| Compound | Symmetry | Case | Theory | Remark | Vacuum work function [eV] |
|---|---|---|---|---|---|
| RhAs | Pnma | (100) surface, 14.1 Å film | r2SCAN+rVV10 | - | 5.1 |
| AgCuMg | P4/nmm | (1 0 0)-oriented surface, 7.6 Å film | LDA | - | 4.2 |
| NiGe4 | P4/nbm | (101) surface, 7.6 Å film | GGA-PBEsol | - | 4.4 |
| TiY8 | - | slab model of the (100) surface, about 10 Å thick ({110} on the underlying cubic axes) | r²SCAN | - | 3.0 |
| AgPt2 | - | slab model of the (11-20) surface, about 12 Å thick ({110} on the underlying cubic axes) | optPBE-vdW | - | 5.1 |
| Ba3Cl2Si | Immm | (1 0 0)-oriented surface, 7.0 Å film | HSE | doubtful | 1.8 |
| LaNi2Si2 | P4/nmm | (1 0 0)-oriented surface, 4.0 Å film | HSE | - | 3.6 |
| GaN4ScY2 | C2/m | (0 1 0)-oriented surface, 4.9 Å film | r²SCAN | - | 3.6 |
| B2InNb4P | P-6m2 | (11-20)-oriented surface, 6.5 Å film | r²SCAN | - | 3.8 |
| YbCr2Si2 | I4/mmm | (100) surface, 7.4 Å film | PBEsol+SOC | doubtful | 4.2 |
| CoPRh | P4/nmm | (1 0 0)-oriented surface, 3.5 Å film | r2SCAN+rVV10 | - | 4.8 |
| Au3Mg2SnSr3 | Amm2 | (0 1 0)-oriented surface, 20.2 Å film | N12 | - | 2.5 |